Calculated properties

Q: What does r2SCAN+D3(BJ)-ATM give for ScYCS(11-20) surface in R3m (d_slab = 5.3 Å)?
A: The surface energy σ is 2.06 J m-2.

Q: What does PBEsol give for cadmium substituting for indium (Cd_In) in barium gold indium germanide (BaAuIn2Ge) in I4mm (1 out of 10)?
A: The average DOS within approximately ±0.4 eV of the Fermi level is 0.367 states/eV per atom.

Q: What does TASK give for copper substituting for hafnium (Cu_Hf) in OII-hafnium(IV) oxide (12.5% Cu-doped)?
A: The M_tot per cell is 1.002 Bohr magnetons and the highest spin moment of any atom is 0.395 Bohr magnetons.

Task: estimate the r2SCAN result for Ir substituting for Al in B20 PtAl in P213 (1 in 32).
Answer: unit-cell edge length a 4.885 angstrom, average bond length at the dopant site (7 nearest neighbors) 2.738 angstrom and change in average atomic volume 0.352 %

Task: estimate the LDA (VWN) result for the Nb-Au compound NbAu2 in P6/mmm.
Answer: average DOS within approximately ±0.4 eV of the Fermi level 0.379 states/eV per atom

Q: What does r2SCAN give for the Ru-Pt-Ni-Al compound Ru2Pt2NiAl5 in P4/mmm (remark: doubtful)?
A: The average DOS within approximately ±0.2 eV of the Fermi level is 0.368 states/eV per atom.

Task: estimate the r2SCAN result for a neutral Sc-on-Au antisite in ScCo4Au in F-43m (24-atom cell, from the pure elements).
Answer: E_f -1.30 eV

Task: estimate the PBEsol+SOC result for a film with its surfaces parallel to the (110) planes of La-Sc compound La2Sc (roughly 10 Å in thickness, outermost La sites occupied by Ce).
Answer: net spin moment 0.29 μ_B/atom